Computed values

isolated ZrO2(111) slab of 3 cation planes built from the cubic P-43m phase, symmetry-restricted, without adsorbates | PBEsol on r2SCAN+rVV10 geometries (remark: not checked against measurements; keeps its phase only while its symmetry is held) | surface energy (mean of both faces): 1.13 J m⁻² | energy difference E − E_m (m: bulk monoclinic P21/c phase): 631.4 meV per cation | abs(E_vac(top face) − E_vac(bottom face)): 0.05 eV